bare amorphous HfO2, tricarbonyl(trimethylenemethane)ruthenium adsorbed on a full inhibitor layer of butanethiol (bound by BuSH → C4H9S* + H*; 0.8 per nm²), 1.19 nm² cell, gas at 10 Pa
functional: transition-state theory on r2SCAN+rVV10
remark: not checked against measurements; one patch of a glass that a learned potential made; with estimated vibrations
log10 θ_mol,eq (fractional, non-reactive) at 250 °C: -2.1

TiN(111):F (one F in each N site of the next layer to grow), tricarbonyl(2,3-dimethylbutadiene)ruthenium adsorbed, 0.93 nm² cell, gas at 10 Pa
functional: transition-state theory on optB88-vdW//r2SCAN+rVV10
remark: not checked against measurements
log10 θ_mol,eq (fractional, non-reactive) at 250 °C: -7.8

amorphous SiO2 with 4.1 OH per nm², reaction O-[C5H10F3Si]* + HfCl4 → O-HfCl3* + [C5H10F3Si]Cl at a full inhibitor layer of (dimethylamino)dimethyl(3,3,3-trifluoropropyl)silane (bound by SiMe2(C2H4CF3)(NMe2) + H* → SiC5H10F3* + C2H7N; 2.1 per nm²), 1.45 nm² cell, gas at 10 Pa
functional: transition-state theory on optB88-vdW//r2SCAN+rVV10
remark: not checked against measurements; one patch of a glass that a learned potential made; the slab has a lower form; with estimated vibrations
common logarithm of the net per-site reaction rate in s⁻¹ at 150 °C, competition from other reactions ignored: -16.7
common logarithm of the net per-site reaction rate in s⁻¹ at 250 °C, competition from other reactions ignored: -13.6
common logarithm of the net per-site reaction rate in s⁻¹ at 350 °C, competition from other reactions ignored: -11.5